crystal, symmetry, method, result
Zn16Ge15BiSb31Po, P1, HSEsol, E_f 0.0 eV atom⁻¹
Na3Y4AgSe6S2, R-3m, DFT-r2SCAN, E_f -1.9 eV atom⁻¹
ScMo26, Im-3m, DFT-r2SCAN, B0 259 GPa
MgAuScO3, P21/m, DFT-HSE06, "calculated smallest direct band-gap energy Eg,dir 2.97 eV; calculated SOC-corrected band gap 2.72 eV"